AsInS₃ (#36) | HSE06 | calculated energy band gap 1.5 eV
Ba₂Ge₂OS₆Zn (#113) | r2SCAN+rVV10 | calculated energy band gap 2.6 eV
AsSe₂ (#5) | DD-r2SCANH with spin-orbit coupling | calculated energy band gap 1.8 eV
ZnGeO3 (C2/c) | r²SCAN | calculated energy band gap 2.6 eV
Sr₂MgUO₆ (strontium magnesium uranium oxide) (#14) | r²SCAN | calculated energy band gap 2.4 eV
Nd₃FeGaSe₇ (neodymium iron gallium selenide) (#173) | r²SCAN (remark: 4f levels left out) | calculated energy band gap 0.8 eV
YB₃O₆ (yttrium metaborate) (#72) | r²SCAN | calculated energy band gap 5.6 eV
LaV₃O₉ (lanthanum vanadium oxide) (#11) | HSE06 | calculated energy band gap 4.2 eV
CdC₅N₄H₅Cl₃ (#14) | HSE06 | calculated energy band gap 3.2 eV
Zn₃In₂Se₆ (zinc indium selenide) (#146) | HSE06 | calculated energy band gap 1.9 eV
ordered Mg₀.₅Hg₀.₅S (#115) | DD-r2SCANH with spin-orbit coupling | calculated energy band gap 2.6 eV
RbGaO₂ (rubidium gallium oxide) (#61) | HSE06 | calculated energy band gap 4.8 eV
Ba₃W₂O₉ (barium tungsten oxide) (#167) | DD-r2SCANH with spin-orbit coupling | calculated energy band gap 6.1 eV
CdCN₂ (cadmium cyanamide) (#122) | HSE06 | calculated energy band gap 3.8 eV
Pt2Ag3 (R-3m) | r²SCAN | calculated energy band gap 0.0 eV
Ca₂Ge₂MnO₇ (#113) | HSE06 | calculated energy band gap 3.4 eV